DFT results

crystal & space group & case & functional & remark & result \\
\hline
gas-phase reaction Rh(allyl)(cod) → Rh(cod) + allyl & - & cod: 1,5-cyclooctadiene & a collision-limit estimate on PBE0-D3(BJ) & not checked against measurements & log10 of an upper bound on the high-pressure rate constant in s⁻¹ (200 °C) -13.3; log10 of an upper bound on the high-pressure rate constant in s⁻¹ (300 °C) -7.5; log10 of an upper bound on the high-pressure rate constant in s⁻¹ (400 °C) -3.4 \\
non-crystalline Al$_2$O$_3$ with 7.2 surface OH groups per square nanometer & - & reaction O-H* + Ru(PhEt)(Et-chd) → O-Ru(PhEt)(Et-chd·H)* (Ru(PhEt)(Et-chd) = (1-ethyl-1,4-cyclohexadiene)(ethylbenzene)ruthenium), 1.11 nm² cell & HSE06-D3(BJ)//r2SCAN+rVV10 & r2SCAN+rVV10 missed its lab check on barriers; a lower path may exist; crowded by its periodic images; one patch of a glass that a learned potential made; the slab has a lower form & activation barrier (from the adsorbed state) 1.68 eV; transition-state energy (relative to the separated reactants) 0.32 eV \\
the reaction CH2C(O)CHC(CH2)O* → CH2C(O)CHC(CH)O* + H* on Ru(0001) precovered with 3.9 O per nm² & - & 1.02 nm² cell & harmonic transition-state theory on r2SCAN+rVV10//rev-vdW-DF2 & the same calculation in rev-vdW-DF2 missed its lab check on clean surfaces' barriers; the layer rearranges into a higher form than its reference, and a lower one may exist & log10 of the forward rate constant in s⁻¹ (200 °C) 0.4; log10 of the forward rate constant in s⁻¹ (300 °C) 2.7; log10 of the forward rate constant in s⁻¹ (400 °C) 4.3; log10 of the backward rate constant in s⁻¹ (300 °C, per site at unit coverages) 10.6 \\
polar orthorhombic Hf$_{0.5}$Zr$_{0.5}$O$_2$ (space group 29) with cation-site La at 6.25% and compensating O vacancies on 1.56% of the O sublattice & - & (001) film at +3% biaxial strain, one quasi-random Hf15Zr15La2O63 cell, lowest unconstrained path found for polarization reversal in 32 formula units & HSE06 on r2SCAN+rVV10 geometries & not checked against measurements & switching barrier 47.1 meV per formula unit \\
amorphous SiO2 with 4.1 OH per nm² & - & band of the torsion of OH bonded to Si (one mode per cell) at the reacting site before the step O-H* + SiMe3(NMe2) → O-SiMe2(NMe2)* + CH4, 1.5 nm² cell & DFT (PBEsol) & not checked against measurements; one small patch, and a learned potential made the glass; less sure, as it couples to atoms that were held & infrared intensity (per cell, field normal to the surface) 9.4 km/mol \\
gaseous AlMe(NiPr2) & - & name: (diisopropylamido)(methyl)aluminium & ωB97M-V//ωB97X-D3(BJ) & not checked against measurements & vertical ionization energy 6.69 eV; adiabatic ionization energy 5.33 eV; vertical electron affinity 0.67 eV; adiabatic electron affinity 1.06 eV; anion vertical detachment energy 1.34 eV \\
wurtzite gallium nitride & #186 & $\mathrm{Fe_{i}}$ diffusion, path: the lowest for long-range travel within one plane, charge +2 & DFT (PBEsol) & not checked against measurements & migration barrier 1.06 eV; migration volume (positive if pressure raises the barrier) 2.4 Å³ \\
O-transfer step from adsorbed MoO$_2$Cl to the Mo(111) surface, MoO$_2$Cl* → MoOCl* + O* & - & - & rev-vdW-DF2 & - & Mo-O distance in the transition state (breaking bond) 3.33 Å; magnitude of the transition state's imaginary frequency (rigid slab) 23 cm-1; net Bader charge on the adsorbate in the transition state -1.88 e; zero-point correction to the forward barrier -0.02 eV \\
polar orthorhombic (Pca21) ZrO2 with Y on 6.25% of the cation sites, Ga on 6.25% of the cation sites and compensating vacancies on 3.12% of the O sites & - & stress-free, one quasi-random Zr28Y2Ga2O62 cell, single domain, axis 1 the long one and 3 along the polarization as counted from fluorite & DFT (PBEsol) & not checked against measurements & elastic constant C11 306 GPa; elastic constant C22 371 GPa; elastic constant C33 364 GPa; elastic constant C23 129 GPa; elastic constant C13 114 GPa; elastic constant C12 134 GPa \\
MoF$_4$⁻ formation through loss of neutral NH$_2$ in DEA to gaseous MoF$_4$(NH$_2$) & - & - & PBE0-D3(BJ)//ωB97X-D3(BJ) & not checked against measurements & thermochemical threshold energy at 0 K 0.62 eV \\
single O-for-N substitution at an inner site of unsupported monolayer MoSi$_2$N$_4$ & - & - & r2SCAN+rVV10+SOC & a shallow level, mostly set by the cell's size; depends on the cell's size; such values missed their lab check & transition level above valence band (+1/0) 1.48 eV; transition level below conduction band (+1/0) 0.42 eV; transition level relative to the vacuum level (+1/0) -3.99 eV \\
gas-phase ion-pair formation e⁻ + SnH2(NCMe) → SnH(NCMe)⁺ + H⁻ + e⁻ & - & NCMe: acetonitrile & CCSD(T)//ωB97X-D3(BJ) & not checked against measurements & thermochemical threshold energy at 0 K 7.86 eV \\
an O vacancy in amorphous InGaZnO4 (cooled at 270 K/ps) & - & Fermi level at the conduction band minimum, against ½O2 & HSE06 hybrid DFT & a learned potential made the glass; not checked against measurements; some of its traps are shallow in r2SCAN, and may ionise in a larger cell & standard deviation over sites of the formation energy (charge 0) 0.45 eV \\
amorphous In-Ga-Zn oxide (In:Ga:Zn = 3:1:2) & - & In atom (bonded to 5 O; 2.65 Å from the defect) at interstitial H (charge +1; as a hydroxyl; nearest metals In at 2.6 Å, In at 2.7 Å, Ga at 2.9 Å, In at 3.0 Å and Ga at 3.1 Å) & LAK on r2SCAN geometries & such values missed their lab check, which had only other elements; a learned potential made the glass & quadrupole coupling C_Q of ¹¹⁵In -318 MHz \\
gaseous CrOBr2⁺ & - & doublet, cation of: dibromooxochromium & PBE0-D3(BJ)//ωB97X-D3(BJ) & - & electronic energy of the quartet relative to the doublet 0.30 eV \\
beta-silicon nitride & #176 & indium dopant on a silicon site (InSi), charge -1, no free-carrier scattering, 1e20 defects/cm³, averaged over directions & HSE06 (partly with r2SCAN force constants) + T-matrix and Boltzmann transport & the same calculation in r2SCAN missed its lab check on dopants that give free carriers; the defect's scattering is probably a little low; may not be converged in the phonon mesh; this method makes the pure crystal's conductivity far too high & added thermal resistivity at 300 K 11 m K/kW \\
single gas-phase pair of neutral As and Pb atoms & - & lowest electronic state found, spin-unrestricted & scalar-relativistic r2SCAN & spin-contaminated, so the true ground state's may differ & net number of unpaired spins (0.4 Å apart) 1 \\
slab of Si(110) whose top-layer atoms are each capped with one H & - & etch step (*Si)(*SiH)2Si(OH) + H2O(g) + H2O(g) → (*SiH)2Si(OH)2 + *SiH + H2O(g) (H2O breaking the Si-Si back bond, with a second H2O as the proton's relay), 1.25 nm² cell & transition-state theory on RPBE//r2SCAN+rVV10 & r2SCAN+rVV10 missed its lab check on barriers; a higher saddle may lie on the way & log10 of the rate constant of crossing the barrier in s⁻¹ (from the adsorbed state, 25 °C) -21.6 \\
hafnon (hafnium silicate) & - & carbon at an interstitial site ($\mathrm{C_{i}}$) & DD-RSH-CAM & a lower state may be missing; this method missed its lab check & transition level above valence band (+4/+2) 4.32 eV; transition level below conduction band (+4/+2) 4.55 eV; transition level above valence band (+2/0) 4.57 eV; transition level below conduction band (+2/0) 4.29 eV; transition level above valence band (0/-1) 5.42 eV; transition level below conduction band (0/-1) 3.45 eV \\
1.85 at.% Al-substituted Si (Fd-3m, impurity density 9.2×10²⁰ cm⁻³) & - & periodic array of neutral dopants, at the undoped r2SCAN lattice, no spin-orbit coupling & LAK on r2SCAN geometries & the same calculation in HSE06 missed its lab check & computed change in the band gap on doping (between the host-like band edges) -0.112 eV \\
bare Cu(111) & - & surface Cu atom (bonded to 9 Cu, and to Ge of the adsorbate; level with the adsorbate-free surface's top heavy atom) beside reacted Ge2H6 (split into Ge2H5 (on Cu) and H (on Cu)), coverage 1.14 per nm² & RPBE ΔSCF on r2SCAN+rVV10 geometries & its lab check passed, but had no case like this; other products may be lower & core-level Cu 2p3/2 binding energy (from the Fermi level, calibrated to one measured line) 932.76 eV; core-level Cu 2p3/2 binding-energy shift (relative to the substrate's own line) -0.05 eV \\
Al(acac)(CH$_3$)$_2$ adsorbed on Al/Rh-terminated RhAl(110) & - & acac: acetylacetonate & rev-vdW-DF2 & - & longest C-O bond length within the adsorbate 1.46 Å \\
SnS-structured monolayer GeSe & - & uniform polarization reversal at fixed lattice & DFT (PBEsol) & not checked against measurements & switching barrier 23.16 meV per 4-atom cell \\
hexagonal La2O3 & P-3m1 & Zn on La's site, net spin 3 μB at charge +2 and 2 μB at charge +1 & HISS & the same atoms are lower as another defect; the spin is unsure; the host itself traps this carrier about as well; this method missed its lab check & transition level above valence band (+2/+1) 1.08 eV; transition level below conduction band (+2/+1) 4.81 eV \\